Calculated properties

crystal	method	result
+1% strained surface of H₃CO–Si(O)(O)–CH₂–Si–Br dimers	VASP (PBE, initial state)	O 1s core-level shift -0.32 eV; Si 2p binding energy shift of the left atom 1.37 eV; Si 2p chemical shift for the right-hand atom 0.37 eV
+0.5% strained F-Si-Si(NH)-OH dimer structure	VASP (PBE, initial state)	O 1s core-level shift -0.09 eV; Si 2p chemical shift for the right-hand atom 0.40 eV
sulfur-bridged dimer H₃CO–Si(NH)(O)–S–Si–H on a surface strained by −1%	Quantum ESPRESSO (PBE, equivalent core)	O 1s core-level shift 0.86 eV; Si 2p binding energy shift of the left atom 3.07 eV
H–Si–CH₂–Si(O)–OH dimer under −1% strain	VASP (PBE, half hole)	O 1s core-level shift 0.12 eV; Si 2p binding energy shift of the left atom 0.54 eV
H–Si–S–Si(O)–OH dimer structure	VASP (PBE, initial state)	O 1s core-level shift -0.17 eV; Si 2p binding energy shift of the left atom 0.22 eV; Si 2p chemical shift for the right-hand atom 0.89 eV
Si(O)–Si dimer with F bonded to the left atom and OH to the right	Quantum ESPRESSO (PBE, equivalent core)	O 1s core-level shift -0.11 eV; Si 2p binding energy shift of the left atom 1.42 eV; Si 2p chemical shift for the right-hand atom 0.72 eV
HO-Si-Si(O)-Cl dimer structure (ε = +1.5%)	VASP (PBE, half hole)	O 1s core-level shift -0.42 eV
H3CO–Si(CH2)(O)–O–Si–CCH dimers at +2% strain	VASP (PBE, half hole)	O 1s core-level shift 0.47 eV; Si 2p chemical shift for the right-hand atom 1.35 eV
CH₂-bridged silicon dimer terminated by H₃C (left) and OH (right) at a strain of −1%	r2SCAN ΔSCF with a full core hole	O 1s core-level shift 0.13 eV; Si 2p binding energy shift of the left atom 0.73 eV
F–Si(O)(O)–CH₂–Si–OH dimer system subjected to +0.5% applied strain	VASP (PBE, half hole)	O 1s core-level shift 0.02 eV; Si 2p chemical shift for the right-hand atom 1.24 eV
HS–Si–S–Si–OH dimers	VASP (PBE, initial state)	O 1s core-level shift -0.14 eV; Si 2p binding energy shift of the left atom 0.97 eV
H–Si–S–Si–OH dimers at +0.5% strain	Quantum ESPRESSO (PBE, equivalent core)	O 1s core-level shift 0.08 eV; Si 2p binding energy shift of the left atom 0.49 eV
HO–Si–NH–Si(O)(O)–OH dimers at +0.5% strain	r2SCAN ΔSCF with a full core hole	O 1s core-level shift -0.35 eV; Si 2p chemical shift for the right-hand atom 3.38 eV
F–Si–O–Si–H dimers	r2SCAN ΔSCF with a full core hole	O 1s core-level shift -0.70 eV; Si 2p binding energy shift of the left atom 1.82 eV; Si 2p chemical shift for the right-hand atom 1.08 eV
oxygen-bridged dimer H₃CO–Si(O)(O)–O–Si–Br on a surface strained by +1%	VASP (PBE, half hole)	O 1s core-level shift 0.51 eV; Si 2p chemical shift for the right-hand atom 1.62 eV
oxygen-bridged silicon dimer terminated by H₃CO– (left) and –Cl (right)	VASP (PBE, half hole)	O 1s core-level shift -0.27 eV; Si 2p chemical shift for the right-hand atom 1.70 eV
Si–O–Si(CH₂) dimer terminated by H₃CO on the left and NH₂ on the right	VASP (PBE, half hole)	O 1s core-level shift 0.26 eV; Si 2p chemical shift for the right-hand atom 1.47 eV
Si–Si(O) dimer functionalized with H₂N– on the left and –OCH₃ on the right	r2SCAN ΔSCF with a full core hole	O 1s core-level shift -0.04 eV; Si 2p binding energy shift of the left atom 0.52 eV
−2% strained Cl-Si(O)(O)-S-Si-OH dimer	r2SCAN ΔSCF with a full core hole	O 1s core-level shift -0.07 eV; Si 2p chemical shift for the right-hand atom 1.35 eV
H₂N–Si(NH)–CH₂–Si–OH dimer under +1.5% strain	VASP (PBE, initial state)	O 1s core-level shift -0.59 eV; N 1s core-level shift 0.35 eV; Si 2p binding energy shift of the left atom 0.58 eV; Si 2p chemical shift for the right-hand atom 0.34 eV
dimer configuration F-Si(O)(O)-O-Si-Br strained by +0.5%	Quantum ESPRESSO (PBE, equivalent core)	O 1s core-level shift -0.04 eV; Si 2p chemical shift for the right-hand atom 1.62 eV
HO–Si(O)(O)–Si–OH dimers at +1% strain	VASP (PBE, half hole)	O 1s core-level shift 0.63 eV; Si 2p binding energy shift of the left atom 2.61 eV; Si 2p chemical shift for the right-hand atom 1.02 eV
Si–O–Si(O)(O) dimer terminated by NC on the left and OH on the right	r2SCAN ΔSCF with a full core hole	O 1s core-level shift -0.58 eV; Si 2p chemical shift for the right-hand atom 2.93 eV
HS–Si–Si(NH)–OCH3 dimers at −0.5% strain	r2SCAN ΔSCF with a full core hole	O 1s core-level shift -0.14 eV; Si 2p binding energy shift of the left atom 0.55 eV
H₃C–Si–Si–OCH₃ dimer with one S atom inserted into the dimer bond	Quantum ESPRESSO (PBE, equivalent core)	O 1s core-level shift -0.17 eV; Si 2p binding energy shift of the left atom 0.68 eV; Si 2p chemical shift for the right-hand atom 1.24 eV
surface of H₃CO–Si(O)(O)–Si–CH₃ dimers at a strain of +0.5%	VASP (PBE, half hole)	O 1s core-level shift 0.65 eV; Si 2p binding energy shift of the left atom 2.78 eV; Si 2p chemical shift for the right-hand atom 0.57 eV
+1%-strained surface with F-Si-O-Si-CH₃ dimer units	Quantum ESPRESSO (PBE, equivalent core)	O 1s core-level shift -0.65 eV; Si 2p binding energy shift of the left atom 2.03 eV; Si 2p chemical shift for the right-hand atom 1.22 eV
oxygen-bridged dimer H₃CO–Si–O–Si(NH)–H	VASP (PBE, half hole)	O 1s core-level shift 0.17 eV; Si 2p chemical shift for the right-hand atom 1.27 eV
dimer-reconstructed H₃CO–Si(NH)(O)–S–Si–NH₂ surface (strain: +1.5%)	VASP (PBE, half hole)	O 1s core-level shift 0.36 eV; Si 2p binding energy shift of the left atom 3.09 eV
dimer-reconstructed H₃CO–Si(O)(O)–O–Si–SH surface (strain: +1%)	VASP (PBE, half hole)	O 1s core-level shift 0.63 eV; Si 2p chemical shift for the right-hand atom 1.50 eV
dimerized H₃CO–Si(O)–Si–OH surface	VASP (PBE, initial state)	O 1s core-level shift 0.00 eV; Si 2p binding energy shift of the left atom 0.56 eV; Si 2p chemical shift for the right-hand atom 0.36 eV
H₃CO-Si(CH₂)-O-Si(O)(O)-F dimer structure at an applied strain of +1%	VASP (PBE, initial state)	O 1s core-level shift -0.37 eV; Si 2p chemical shift for the right-hand atom 2.01 eV